DFT results

Q: What does SevenNet-l3i5 (machine-learned potential) give for monoclinic CoNiSi4 in No. 12 ((001) plane strained biaxially by -2.4%)?
A: The volume is 12.8 Å³/atom.

Task: estimate the DFT (PBEsol) result for rhombohedral TlAlPAs in No. 160 (remark: doubtful: the gap is so narrow that the bands may be crossed or inverted).
Answer: calculated lowest direct band-gap energy E_dir 0.144 eV

Q: What does PBE+D3(BJ) give for trigonal WMoSe3Te in No. 156 (-4.5% strain along [1-100], no Poisson relaxation)?
A: The total energy per atom referenced to zero strain is 26.66 meV per atom and the longitudinal stress in uniaxial tension (+) or compression (−) is -9.493 GPa.

Task: estimate the PBE+U result for trigonal Rb2Sc2Cr2O7 in No. 164.
Answer: magnetization M 0.45 μ_B/atom